First-principles data

We ran DFT-r2SCAN on Ho2Ru3Ge5 (space group Ibam) and found that its absorption cross section per unit volume of a small sphere in water from 400 to 700 nm is 10 μm²/μm³ and its absorption cross section per unit volume of a small sphere in water from 700 to 1350 nm is 4.9 μm²/μm³.

We ran DFT-r2SCAN on Cu3Ga4MgY2 (space group P-4m2, #115) and found that its absorption cross section per unit volume of a small sphere in water from 400 to 700 nm is 21 μm²/μm³ and its absorption cross section per unit volume of a small sphere in water from 700 to 1350 nm is 6.0 μm²/μm³.

We ran DFT-r2SCAN on Ag15Ba2Pd2 (space group R-3m, #166) and found that its absorption cross section per unit volume of a small sphere in water from 400 to 700 nm is 33 μm²/μm³ and its absorption cross section per unit volume of a small sphere in water from 700 to 1350 nm is 4.0 μm²/μm³.

We ran r2SCAN+rVV10 on RhTe4Ti (space group C2/m, #12) and found that its absorption cross section per unit volume of a small sphere in water from 400 to 700 nm is 13 μm²/μm³ and its absorption cross section per unit volume of a small sphere in water from 700 to 1350 nm is 4.4 μm²/μm³.

When SrAg2Al (space group Pnma) is calculated with DFT-r2SCAN, the absorption cross section per unit volume of a small sphere in water from 400 to 700 nm is 20 μm²/μm³ and the absorption cross section per unit volume of a small sphere in water from 700 to 1350 nm is 4.4 μm²/μm³.

We ran r2SCAN+rVV10 on AuInSb2 (space group P2/m, #10) and found that its absorption cross section per unit volume of a small sphere in water from 400 to 700 nm is 9.2 μm²/μm³ and its absorption cross section per unit volume of a small sphere in water from 700 to 1350 nm is 2.2 μm²/μm³.

We ran DFT-r2SCAN on Pd2Pt3Cu (space group C2/c) and found that its absorption cross section per unit volume of a small sphere in water from 400 to 700 nm is 13 μm²/μm³ and its absorption cross section per unit volume of a small sphere in water from 700 to 1350 nm is 2.2 μm²/μm³.

When MgRu2Si2 (space group I4/mmm) is calculated with DFT-r2SCAN, the absorption cross section per unit volume of a small sphere in water from 400 to 700 nm is 19 μm²/μm³ and the absorption cross section per unit volume of a small sphere in water from 700 to 1350 nm is 3.1 μm²/μm³.

When anti-Th3P4-type Nd4Sb3 is calculated with r2SCAN+rVV10, the absorption cross section per unit volume of a small sphere in water from 400 to 700 nm is 15 μm²/μm³ and the absorption cross section per unit volume of a small sphere in water from 700 to 1350 nm is 8.9 μm²/μm³.

We ran DFT-r2SCAN on TmSnGe (space group Cmcm) and found that its absorption cross section per unit volume of a small sphere in water from 400 to 700 nm is 15 μm²/μm³ and its absorption cross section per unit volume of a small sphere in water from 700 to 1350 nm is 5.3 μm²/μm³.

When AuGe3Pd4Y2 (space group P-4m2, #115) is calculated with DFT-r2SCAN, the absorption cross section per unit volume of a small sphere in water from 400 to 700 nm is 25 μm²/μm³ and the absorption cross section per unit volume of a small sphere in water from 700 to 1350 nm is 5.0 μm²/μm³.

We ran r2SCAN+rVV10 on LaSr3Te4 (space group Cmmm, #65) and found that its absorption cross section per unit volume of a small sphere in water from 400 to 700 nm is 1.6 μm²/μm³ and its absorption cross section per unit volume of a small sphere in water from 700 to 1350 nm is 10 μm²/μm³.

When CoIrRh2 (space group I4/mmm, #139) is calculated with DFT-r2SCAN, the absorption cross section per unit volume of a small sphere in water from 400 to 700 nm is 7.2 μm²/μm³ and the absorption cross section per unit volume of a small sphere in water from 700 to 1350 nm is 1.7 μm²/μm³.

When La8CO4N3 (space group R-3m) is calculated with DFT-r2SCAN, the absorption cross section per unit volume of a small sphere in water from 400 to 700 nm is 13 μm²/μm³ and the absorption cross section per unit volume of a small sphere in water from 700 to 1350 nm is 30 μm²/μm³.

When AuCaGa2Pd (space group I-4m2, #119) is calculated with DFT-r2SCAN, the absorption cross section per unit volume of a small sphere in water from 400 to 700 nm is 36 μm²/μm³ and the absorption cross section per unit volume of a small sphere in water from 700 to 1350 nm is 3.5 μm²/μm³.

When Ge2LaMgPt2 (space group P-3m1, #164) is calculated with DFT-r2SCAN, the absorption cross section per unit volume of a small sphere in water from 400 to 700 nm is 20 μm²/μm³ and the absorption cross section per unit volume of a small sphere in water from 700 to 1350 nm is 7.2 μm²/μm³.

When Ba4Zn3 (space group I4/mmm, #139) is calculated with r2SCAN+rVV10, the absorption cross section per unit volume of a small sphere in water from 400 to 700 nm is 31 μm²/μm³ and the absorption cross section per unit volume of a small sphere in water from 700 to 1350 nm is 7.2 μm²/μm³.

We ran DFT-r2SCAN on GaNi2Ti (space group P63/mmc, #194) and found that its absorption cross section per unit volume of a small sphere in water from 400 to 700 nm is 11 μm²/μm³ and its absorption cross section per unit volume of a small sphere in water from 700 to 1350 nm is 4.3 μm²/μm³.

When InOSc2Y (space group P4/mmm, #123) is calculated with DFT-r2SCAN, the absorption cross section per unit volume of a small sphere in water from 400 to 700 nm is 18 μm²/μm³ and the absorption cross section per unit volume of a small sphere in water from 700 to 1350 nm is 4.8 μm²/μm³.

We ran DFT-r2SCAN on Al6BaZn2 (space group P4/mmm, #123) and found that its absorption cross section per unit volume of a small sphere in water from 400 to 700 nm is 6.4 μm²/μm³ and its absorption cross section per unit volume of a small sphere in water from 700 to 1350 nm is 2.1 μm²/μm³.

When NNb3Rh (space group Cmcm, #63) is calculated with DFT-r2SCAN, the absorption cross section per unit volume of a small sphere in water from 400 to 700 nm is 12 μm²/μm³ and the absorption cross section per unit volume of a small sphere in water from 700 to 1350 nm is 3.8 μm²/μm³.

When GaRh3Sr2 (space group R-3m, #166) is calculated with DFT-r2SCAN, the absorption cross section per unit volume of a small sphere in water from 400 to 700 nm is 21 μm²/μm³ and the absorption cross section per unit volume of a small sphere in water from 700 to 1350 nm is 5.5 μm²/μm³.

We ran r2SCAN+U on Cr2CuO8W (space group Cmmm, #65) and found that its absorption cross section per unit volume of a small sphere in water from 400 to 700 nm is 6.5 μm²/μm³ and its absorption cross section per unit volume of a small sphere in water from 700 to 1350 nm is 7.5 μm²/μm³.

We ran DFT-r2SCAN on NbW3 (space group Fm-3m, #225) and found that its absorption cross section per unit volume of a small sphere in water from 400 to 700 nm is 12 μm²/μm³ and its absorption cross section per unit volume of a small sphere in water from 700 to 1350 nm is 4.2 μm²/μm³.

We ran DFT-r2SCAN on MnNi6Rh (space group P4/mmm) and found that its absorption cross section per unit volume of a small sphere in water from 400 to 700 nm is 13 μm²/μm³ and its absorption cross section per unit volume of a small sphere in water from 700 to 1350 nm is 3.6 μm²/μm³.

We ran DFT-r2SCAN on MgZn (space group Cmcm, #63) and found that its absorption cross section per unit volume of a small sphere in water from 400 to 700 nm is 6.4 μm²/μm³ and its absorption cross section per unit volume of a small sphere in water from 700 to 1350 nm is 2.7 μm²/μm³.

When TaW (space group P4/nmm, #129) is calculated with DFT-r2SCAN, the absorption cross section per unit volume of a small sphere in water from 400 to 700 nm is 12 μm²/μm³ and the absorption cross section per unit volume of a small sphere in water from 700 to 1350 nm is 5.1 μm²/μm³.

When Ag2Au6Sn (space group C2/m, #12) is calculated with DFT-r2SCAN, the absorption cross section per unit volume of a small sphere in water from 400 to 700 nm is 23 μm²/μm³ and the absorption cross section per unit volume of a small sphere in water from 700 to 1350 nm is 2.5 μm²/μm³.

When CuGa4Pt (space group P4/mmm, #123) is calculated with DFT-r2SCAN, the absorption cross section per unit volume of a small sphere in water from 400 to 700 nm is 16 μm²/μm³ and the absorption cross section per unit volume of a small sphere in water from 700 to 1350 nm is 2.5 μm²/μm³.

When CuY3 (space group Immm, #71) is calculated with DFT-r2SCAN, the absorption cross section per unit volume of a small sphere in water from 400 to 700 nm is 21 μm²/μm³ and the absorption cross section per unit volume of a small sphere in water from 700 to 1350 nm is 8.4 μm²/μm³.

When Al4Au2Ca3 (space group C2/m, #12) is calculated with DFT-r2SCAN, the absorption cross section per unit volume of a small sphere in water from 400 to 700 nm is 23 μm²/μm³ and the absorption cross section per unit volume of a small sphere in water from 700 to 1350 nm is 5.1 μm²/μm³.

When IrMnZr2 (space group P4/mmm, #123) is calculated with DFT-r2SCAN, the absorption cross section per unit volume of a small sphere in water from 400 to 700 nm is 16 μm²/μm³ and the absorption cross section per unit volume of a small sphere in water from 700 to 1350 nm is 5.2 μm²/μm³.